{"formula": "NaBeP", "sg": "P4/nmm", "xc": "r2SCAN, of the electrons alone", "refractive index": 2.580, "birefringence": 0.289}
{"formula": "Li₂BeCl₄", "sg": "Pmn2₁", "xc": "r2SCAN, of the electrons alone, at long wavelengths", "refractive index": 1.565, "birefringence": 0.011}
{"formula": "PdGeS", "sg": "Pca2₁", "xc": "r2SCAN, of the electrons alone, at long wavelengths", "refractive index": 4.690, "birefringence": 0.310}
{"formula": "Cs₂CaF₄", "sg": "I4/mmm", "xc": "r2SCAN, of the electrons alone, at long wavelengths", "refractive index": 1.495, "birefringence": 0.005}
{"formula": "LiBeSb", "sg": "P6₃mc", "xc": "r2SCAN, of the electrons alone, at long wavelengths", "refractive index": 3.423, "birefringence": 0.126}
{"formula": "spinel HgIn₂S₄", "xc": "r2SCAN, of the electrons alone, at long wavelengths", "refractive index": 2.778, "birefringence": 0.000}
{"formula": "Cs₂Na₃(CN₂)₂(N₃)", "sg": "P1", "xc": "r2SCAN, of the electrons alone, at long wavelengths", "refractive index": 1.633, "birefringence": 0.115}
{"formula": "RuAs2O6", "sg": "P-31m", "xc": "r2SCAN, of the electrons alone, at long wavelengths", "refractive index": 2.574, "birefringence": 0.016}
{"formula": "ZrTiO4", "sg": "Pnc2", "xc": "PBEsol, of the electrons alone, at long wavelengths", "refractive index": 2.456, "birefringence": 0.201, "expt.": "ZrTiO4 (Pbcn): refractive index 2.2 (film, at 500 nm)"}
{"formula": "K₂NbSbO₆", "sg": "R3̄m", "xc": "r2SCAN, of the electrons alone, at long wavelengths", "refractive index": 2.164, "birefringence": 0.030}
{"formula": "Ca₂Ti₃O₈", "sg": "Cmm2", "xc": "r2SCAN, of the electrons alone, at long wavelengths", "refractive index": 2.009, "birefringence": 0.157}
{"formula": "Zr(HPO₄)₂", "sg": "I4₁cd", "xc": "r2SCAN, of the electrons alone, at long wavelengths", "refractive index": 1.615, "birefringence": 0.048}
{"formula": "Lu2TiO5", "sg": "P-1", "xc": "r2SCAN, of the electrons alone, at long wavelengths", "refractive index": 2.118, "birefringence": 0.102}
{"formula": "Sr₂WO₅", "sg": "Pna2₁", "xc": "r2SCAN, of the electrons alone, at long wavelengths", "refractive index": 2.013, "birefringence": 0.073}
{"formula": "Sr₄Cl₅F₃", "sg": "Pm", "xc": "r2SCAN, of the electrons alone, at long wavelengths", "refractive index": 1.675, "birefringence": 0.017}
{"formula": "GeCl₃", "sg": "R3̄", "xc": "r2SCAN, of the electrons alone", "refractive index": 1.650, "birefringence": 0.012}
{"formula": "calcite-type AlBO₃", "xc": "r2SCAN, of the electrons alone, at long wavelengths", "refractive index": 1.742, "birefringence": 0.073}
{"formula": "RbLi2AcF6", "sg": "P4/mmm", "xc": "r2SCAN, of the electrons alone, at long wavelengths", "refractive index": 1.564, "birefringence": 0.020}
{"formula": "Dy₃GaO₆", "sg": "Cmc2₁", "xc": "r2SCAN, of the electrons alone, at long wavelengths", "refractive index": 1.971, "birefringence": 0.038}
{"formula": "KIn(CO₃)₂", "sg": "Pbcn", "xc": "r2SCAN, of the electrons alone, at long wavelengths", "refractive index": 1.634, "birefringence": 0.143}
{"formula": "Al₂BP₂O₈(PO₄)", "sg": "I4̄", "xc": "r2SCAN, of the electrons alone, at long wavelengths", "refractive index": 1.508, "birefringence": 0.008}
{"formula": "Hg₂BeSnS₄", "sg": "I4̄2m", "xc": "r2SCAN, of the electrons alone, at long wavelengths", "refractive index": 2.897, "birefringence": 0.331}
{"formula": "zinc-blende GaP", "sg": "F-43m", "xc": "r2SCAN, of the electrons alone", "refractive index": 3.060, "birefringence": 0.000, "expt.": "refractive index 3.45 (zincblende, 298 K)"}
{"formula": "MgIn2Se4", "sg": "R-3m", "xc": "r2SCAN, of the electrons alone, at long wavelengths", "refractive index": 2.468, "birefringence": 0.042}